First-principles data

Q: What does r²SCAN give for ScAlIrO6 (P-31c, No. 163) (T = 300 K)?
A: The phonon frequency below which 50% of the heat is carried is 73 1/cm and the phonon frequency below which 90% of the heat is carried is 185 1/cm.

Task: estimate the r²SCAN result for La2CuS4 (P21/c, No. 14) (T = 300 K).
Answer: phonon frequency below which 50% of the heat is carried 34 1/cm and phonon frequency below which 90% of the heat is carried 169 1/cm

Q: What does r²SCAN give for RhSnSbO6 (P42nm, No. 102) (T = 300 K)?
A: The phonon frequency below which 50% of the heat is carried is 98 1/cm and the phonon frequency below which 90% of the heat is carried is 215 1/cm.

Q: What does r2SCAN+U give for Zn2FeSbO6 (R3, No. 146) (T = 600 K)?
A: The phonon frequency below which 50% of the heat is carried is 64 1/cm and the phonon frequency below which 90% of the heat is carried is 200 1/cm.

Q: What does r²SCAN give for SnGe3O8 (Immm) (at 600 K)?
A: The phonon frequency below which 50% of the heat is carried is 109 1/cm and the phonon frequency below which 90% of the heat is carried is 324 1/cm.

Task: estimate the r²SCAN result for SrTiIrO6 (P312, No. 149) (T = 600 K).
Answer: phonon frequency below which 50% of the heat is carried 53 1/cm and phonon frequency below which 90% of the heat is carried 145 1/cm

Q: What does r²SCAN give for SrZnCr2O8 (R-3) (at 300 K)?
A: The phonon frequency below which 50% of the heat is carried is 52 1/cm and the phonon frequency below which 90% of the heat is carried is 269 1/cm.

Task: estimate the r²SCAN result for GaAl2N3 (Cc) (at 600 K).
Answer: phonon frequency below which 50% of the heat is carried 107 1/cm and phonon frequency below which 90% of the heat is carried 277 1/cm

Q: What does r2SCAN+U give for Zn2Mn3O8 (C2/m, No. 12) (T = 600 K)?
A: The phonon frequency below which 50% of the heat is carried is 70 1/cm and the phonon frequency below which 90% of the heat is carried is 272 1/cm.

Q: What does r²SCAN give for stenonite (Sr2Al(CO3)F5) (T = 300 K)?
A: The phonon frequency below which 50% of the heat is carried is 46 1/cm and the phonon frequency below which 90% of the heat is carried is 125 1/cm.

Task: estimate the r²SCAN result for HfPN3 (C2/c, No. 15) (T = 600 K).
Answer: phonon frequency below which 50% of the heat is carried 72 1/cm and phonon frequency below which 90% of the heat is carried 486 1/cm

Q: What does r²SCAN give for GdRuO4 (C2/c) (at 300 K)?
A: The phonon frequency below which 50% of the heat is carried is 62 1/cm and the phonon frequency below which 90% of the heat is carried is 206 1/cm.

Q: What does r²SCAN give for HfSiO4 (I41/amd) (at 300 K)?
A: The phonon frequency below which 50% of the heat is carried is 83 1/cm and the phonon frequency below which 90% of the heat is carried is 229 1/cm.

Q: What does r²SCAN give for Mg2Al3CrS8 (R-3m, No. 166) (T = 600 K)?
A: The phonon frequency below which 50% of the heat is carried is 70 1/cm and the phonon frequency below which 90% of the heat is carried is 220 1/cm.

Task: estimate the r²SCAN result for Gd2GeO5 (Pnma, No. 62) (T = 300 K).
Answer: phonon frequency below which 50% of the heat is carried 45 1/cm and phonon frequency below which 90% of the heat is carried 127 1/cm

Q: What does r²SCAN give for K6CuSi2O8 (P-1) (at 300 K)?
A: The phonon frequency below which 50% of the heat is carried is 49 1/cm and the phonon frequency below which 90% of the heat is carried is 208 1/cm.

Task: estimate the r2SCAN+rVV10 result for CaHBr (P4/nmm) (at 600 K).
Answer: phonon frequency below which 50% of the heat is carried 63 1/cm and phonon frequency below which 90% of the heat is carried 176 1/cm

Q: What does r²SCAN give for KLa2TaO6 (C2/m, No. 12) (T = 600 K)?
A: The phonon frequency below which 50% of the heat is carried is 50 1/cm and the phonon frequency below which 90% of the heat is carried is 185 1/cm.

Q: What does r²SCAN give for MgCr5Se8 (F-43m, No. 216) (T = 600 K)?
A: The phonon frequency below which 50% of the heat is carried is 43 1/cm and the phonon frequency below which 90% of the heat is carried is 105 1/cm.

Task: estimate the r²SCAN result for K3B6O10Cl (R3m) (at 600 K).
Answer: phonon frequency below which 50% of the heat is carried 130 1/cm and phonon frequency below which 90% of the heat is carried 789 1/cm

Q: What does r2SCAN+U give for NiTa2O6 (P321, No. 150) (T = 600 K)?
A: The phonon frequency below which 50% of the heat is carried is 54 1/cm and the phonon frequency below which 90% of the heat is carried is 150 1/cm.

Task: estimate the r2SCAN+U result for MgMnInO4 (P4122, No. 91) (T = 300 K).
Answer: phonon frequency below which 50% of the heat is carried 65 1/cm and phonon frequency below which 90% of the heat is carried 162 1/cm

Q: What does r²SCAN give for ν-NdBO3 (T = 600 K)?
A: The phonon frequency below which 50% of the heat is carried is 61 1/cm and the phonon frequency below which 90% of the heat is carried is 232 1/cm.

Q: What does r²SCAN give for Sr3SiO5 (P4/ncc) (at 600 K)?
A: The phonon frequency below which 50% of the heat is carried is 61 1/cm and the phonon frequency below which 90% of the heat is carried is 354 1/cm.